Calculated properties

Task: estimate the HSE06+D3(BJ)-ATM result for Va$_\text{O}^{×}$ (site 3 of 4) in sodium indium double tungstate (No. 3) (24-atom host supercell).
Answer: calculated largest energy gap near the Fermi level 2.414 eV and calculated energy gap between occupied and unoccupied states 2.414 eV

Task: estimate the MACE-MPA-0+D3(BJ) (machine-learned potential) result for TiSiO4 (P2).
Answer: bulk modulus B$_{0}$ 26 GPa

Q: What does GGA-PBE give for a neutral Mg vacancy (next to 2 Al and 10 Mg) in Mg14AlBi (P-6m2) (32-atom cell)?
A: The mean outward relaxation of the nearest neighbours around the defect is -0.053 angstrom and the maximum host-atom displacement is 0.179 angstrom.

Task: estimate the HSE06 result for a 2D sheet of MoSeTe.
Answer: calculated band gap E$_{g}$ 1.72 eV